hydroxylated monoclinic HfO2(-111), with 2.3 terminal OH and 2.3 bridging OH per nm², Fe atom (in C4FeO4; bonded to 4 C, and to O of the surface) of the adsorbed product of the step Fe(CO)5 → Fe(CO)4* + CO, coverage 0.76 per nm²
functional: PBEsol ΔSCF on r2SCAN+rVV10 geometries
remark: its lab check passed, but had no case like this; its calibration, in a metal, may not carry over; the product may have lower forms; less sure, as electrons probably drifted into a level that the hole pulls down; less sure for a transition metal in a compound
core-level Fe 2p3/2 binding energy (from the vacuum level of the adsorbate-free surface, calibrated to one measured line): 714.38 eV